Crystal  System  Theory  Remark  Binding energy offset of the hafnium 4f7/2 photoemission peak from the substrate's own peak [eV]
amorphous HfO2 with 6.7 F per nm²  surface Hf atom (bonded to 5 F and O, and to Cl of the adsorbate; 1.8 Å below the adsorbate-free surface's top heavy atom) beside intact adsorbed ZrCl4, coverage 0.84 per nm²  HSE06 ΔSCF on r2SCAN+rVV10 geometries  its lab check passed, but had no case like this; one small patch, and a learned potential made the glass; the surface is metastable, as it has a lower form; a bond of the surface opens; less sure for a transition metal in a compound  1.28